Simulation summary

Crystal & Symmetry & Method & Result \\
\hline
V₂O(PO₄) & I4₁/amd, no. 141 & r2SCAN+U & mass density 3.92 g/cc; DOS(EF) 0.057 per eV per atom \\
hafnium titanium carbide HfTiC & P4/mmm, no. 123 & r²SCAN & mass density 8.92 g/cc; energy relative to competing phases 131 meV atom⁻¹; E_coh 6.86 eV/atom; DOS(EF) 0.67 per eV per atom \\
CuMgMnPtSe₄ & P4̄m2, no. 115 & r²SCAN & mass density 5.88 g/cc; energy relative to competing phases 86 meV atom⁻¹; E_coh 3.77 eV/atom; DOS(EF) 0.26 per eV per atom \\
MgCrC₂O₆ & P1̄, no. 2 & r2SCAN+U+rVV10 & mass density 2.91 g/cc \\
FeRhO2(SO4) & Fddd & r2SCAN+U+rVV10 & mass density 4.61 g/cc; energy relative to competing phases 152 meV atom⁻¹ \\
intermetallic Mg₂Nb₃W₅ & P4/nmm, no. 129 & r²SCAN & mass density 11.67 g/cc; energy relative to competing phases 38 meV atom⁻¹; E_coh 6.27 eV/atom; DOS(EF) 0.50 per eV per atom \\
calcium rhodium selenide CaRh₂Se₄ & Pnma, no. 62 & r²SCAN & mass density 6.60 g/cc; E_coh 4.27 eV/atom \\
ThCr2Si2-type SrCo₂Si₂ & - & r²SCAN & mass density 5.26 g/cc; energy relative to competing phases -10 meV atom⁻¹; E_coh 4.57 eV/atom; DOS(EF) 0.32 per eV per atom \\
strontium gold gallium selenide SrAuGaSe₃ & C2/m, no. 12 & r²SCAN & mass density 6.21 g/cc; E_coh 3.66 eV/atom \\
lithium mercury arsenide LiHgAs & Pnma, no. 62 & r2SCAN+rVV10 & mass density 7.43 g/cc; energy relative to competing phases 28 meV atom⁻¹; E_coh 2.16 eV/atom; DOS(EF) 0.01 per eV per atom \\
TcCCl₇ & P1̄, no. 2 & r2SCAN+rVV10 & mass density 2.78 g/cc; energy relative to competing phases 8 meV atom⁻¹; E_coh 3.32 eV/atom \\
lutetium molybdenum oxide LuMoO₃ & Immm, no. 71 & r²SCAN & mass density 8.33 g/cc; energy relative to competing phases 97 meV atom⁻¹; E_coh 6.50 eV/atom \\
intermetallic Sc₃Ru₄Zn₅ & P3̄m1, no. 164 & r²SCAN & mass density 7.90 g/cc; energy relative to competing phases 129 meV atom⁻¹; E_coh 4.01 eV/atom; DOS(EF) 0.72 per eV per atom \\
intermetallic YNi₂Au₃ & Cm, no. 8 & r²SCAN & mass density 13.36 g/cc; energy relative to competing phases 31 meV atom⁻¹; E_coh 4.42 eV/atom; DOS(EF) 0.31 per eV per atom \\
tungsten molybdenum nitride WMo₂N & R3̄m, no. 166 & r²SCAN & mass density 12.30 g/cc; energy relative to competing phases 303 meV atom⁻¹; E_coh 5.98 eV/atom; DOS(EF) 0.77 per eV per atom \\
Hf4CrC3P2 & P-3m1 & r²SCAN & mass density 10.33 g/cc; energy relative to competing phases -1 meV atom⁻¹; E_coh 6.91 eV/atom; DOS(EF) 0.20 per eV per atom \\